DFT results

We ran transition-state theory on optB88-vdW//r2SCAN+rVV10 (no better than guessing on published processes) on the initial uptake of (2,4-dimethylpentadienyl)(ethylcyclopentadienyl)ruthenium after the inhibitor butanethiol (100 Pa; a layer with a one-molecule gap in each cell wherever it stays) on bare TiN(100) versus amorphous Si3N4 with 4.3 NH2 and 4.3 NH per nm² (precursor at 10 Pa) (remark: r2SCAN+rVV10 missed its lab check on sticking probabilities; first steps on ideal surfaces, not a film's selectivity; one patch of a glass that a learned potential made; the limits are for a further step that takes 1 s or no time; the slab has a lower form; this approach missed its lab check on selectivity; uptake on Si3N4 may be too low; uptake on TiN(100) may be too low) and found that its lower bound on log₁₀(r_TiN(100)/r_Si$_3$N$_4$) at 150 °C is -66.9, its lower bound on log₁₀(r_TiN(100)/r_Si$_3$N$_4$) at 250 °C is -48.2, its lower bound on log₁₀(r_TiN(100)/r_Si$_3$N$_4$) at 350 °C is -41.4, its upper limit of log10 of the uptake rate on TiN(100) over that on Si$_3$N$_4$ at 150 °C is -52.3, its upper limit of log10 of the uptake rate on TiN(100) over that on Si$_3$N$_4$ at 250 °C is -43.0 and its upper limit of log10 of the uptake rate on TiN(100) over that on Si$_3$N$_4$ at 350 °C is -37.1.